DFT results

Formula  Space group  Case  Functional  Calculated band gap [eV]
SnTa2Se4  C2/m  -  BEEF-vdW  0.0
tetragonal GaIn₂BP₄  I4̄2m  at the lattice parameters of In₂GaBAs₄  HSE  1.0
monoclinic Al₂Ag₈P  C2/m  -  MS1  0.0
Cu2Ga2SiGeSe8  C2  -  HSE  2.1
monoclinic Mo₂SSe₃  Cm  pressure: 1.5 GPa  r²SCAN  0.0
rhombohedral CrV₂TiC₄  R3m  at the lattice parameters of ZrV₂CrC₄  GGA-PBEsol  0.0
tetragonal Cd₄SSe₂Te  I4̄2m  -  HSE  1.5
triclinic C₈H₉NS  P1̄  -  evGW0@r²SCAN  4.7